DFT results

Task: estimate the WC result for AsCd₂P₃Si₂ [C2] (remark: doubtful: it includes the strain energy of another functional's geometry).
Answer: formation energy from the elements -0.18 eV atom⁻¹

Q: What does r2SCAN+D3(BJ)-ATM give for ordered In₀.₅Ga₀.₅S [P2₁/m]?
A: The formation energy from the elements is -0.65 eV atom⁻¹.

Task: estimate the DFT (PBEsol) result for O₂SnSr [Pmmn].
Answer: formation energy from the elements -2.06 eV atom⁻¹

Q: What does SevenNet-0 (machine-learned potential) give for Ge₂PtTaZr [Cm]?
A: The formation energy from the elements is -0.60 eV atom⁻¹.

Q: What does DFT (r2SCAN) give for MgSSeTe₂Zn₃ [C2]?
A: The formation energy from the elements is -0.84 eV atom⁻¹.

Task: estimate the DFT (r2SCAN) result for Sn5Si3Ge2 [Cm].
Answer: formation energy from the elements 0.12 eV atom⁻¹

Task: estimate the DFT (r2SCAN) result for MgCd4Te5 [R3m].
Answer: formation energy from the elements -0.67 eV atom⁻¹

Q: What does DFT (LDA) give for BiIn₂SSe₃ [C2/m] (remark: doubtful: it includes the strain energy of another functional's geometry)?
A: The formation energy from the elements is -0.44 eV atom⁻¹.

Task: estimate the DFT (PBEsol) result for BaCa₂SrTe₈ [P422].
Answer: formation energy from the elements -1.10 eV atom⁻¹

Task: estimate the r2SCAN+D3(BJ) result for S₂Se₂TiZr [P2/m].
Answer: formation energy from the elements -1.55 eV atom⁻¹

Task: estimate the DFT (r2SCAN) result for Ca₂InIr₂ [P4/mbm].
Answer: formation energy from the elements -0.47 eV atom⁻¹

Task: estimate the DFT (PBEsol) result for NbO₅Ta [P4/nmm] (remark: doubtful: two programs disagree under PBEsol).
Answer: formation energy from the elements -2.79 eV atom⁻¹

Q: What does DFT (PBEsol) give for MnNi₅RhTa [Pmmm]?
A: The formation energy from the elements is -0.26 eV atom⁻¹.

Task: estimate the DFT (PBEsol) result for MgPb₇SSe₇ [Cm].
Answer: formation energy from the elements -0.61 eV atom⁻¹

Q: What does DFT (r2SCAN) give for AlIr₃Y₂ [R3̄m]?
A: The formation energy from the elements is -1.01 eV atom⁻¹.

Q: What does DFT (LDA) give for Au₂Sn₃ [R3̄c] (remark: doubtful: it includes the strain energy of another functional's geometry)?
A: The formation energy from the elements is -0.15 eV atom⁻¹.

Task: estimate the PET-MAD-S 1.6 (machine-learned potential) result for AgGa₂La₈ [C2/m].
Answer: formation energy from the elements -0.30 eV atom⁻¹

Q: What does DFT (r2SCAN) give for Au₃Ca₃PSb₂ [P6̄2m]?
A: The formation energy from the elements is -0.82 eV atom⁻¹.

Q: What does hybrid DFT (HSE06) give for AlIn3NPAs2 [Pmm2] (remark: doubtful: it includes the strain energy of another functional's geometry)?
A: The formation energy from the elements is -0.24 eV atom⁻¹.

Task: estimate the SevenNet-0 (machine-learned potential) result for Zr4AuAs [P4/mcc].
Answer: formation energy from the elements -0.62 eV atom⁻¹

Q: What does DFT (r2SCAN) give for Co₅Ni₄Pt₄ [I4/m]?
A: The formation energy from the elements is -0.10 eV atom⁻¹.

Task: estimate the PET-OMat-S (machine-learned potential) result for Ag₂GeTe₃ [Cmc2₁].
Answer: formation energy from the elements -0.09 eV atom⁻¹

Q: What does DFT (PBEsol) give for BaMgO₈S₂ [R3̄]?
A: The formation energy from the elements is -2.23 eV atom⁻¹.

Q: What does SOGGA give for S₅Se₃Sn₂TaTi [Pm] (remark: doubtful: it includes the strain energy of another functional's geometry)?
A: The formation energy from the elements is -0.70 eV atom⁻¹.

Q: What does DFT (r2SCAN) give for B₂C₂Sm [P4/mbm]?
A: The formation energy from the elements is -0.56 eV atom⁻¹.

Q: What does DFT (r2SCAN) give for MgPbGeSnSe4 [Imma]?
A: The formation energy from the elements is -0.60 eV atom⁻¹.

Task: estimate the OFR2 result for Ca5LaN4 [C2/m] (remark: doubtful: it includes the strain energy of another functional's geometry).
Answer: formation energy from the elements -0.98 eV atom⁻¹

Q: What does hybrid DFT (HSE06) give for InSSbSn [R3m] (remark: doubtful: it includes the strain energy of another functional's geometry)?
A: The formation energy from the elements is -0.23 eV atom⁻¹.

Q: What does DFT (PBEsol) give for As₇P [P1] (remark: doubtful: it includes the strain energy of another functional's geometry)?
A: The formation energy from the elements is 0.07 eV atom⁻¹.

Q: What does DFT (PBEsol) give for Ca₂Cr₃O₈ [C2/m]?
A: The formation energy from the elements is -2.37 eV atom⁻¹.

Q: What does DFT (PBEsol) give for Zn4SeS2Te [I-4]?
A: The formation energy from the elements is -0.66 eV atom⁻¹.

Task: estimate the BEEF-vdW result for MoTaW₅ [Fmm2] (remark: doubtful: it includes the strain energy of another functional's geometry).
Answer: formation energy from the elements -0.03 eV atom⁻¹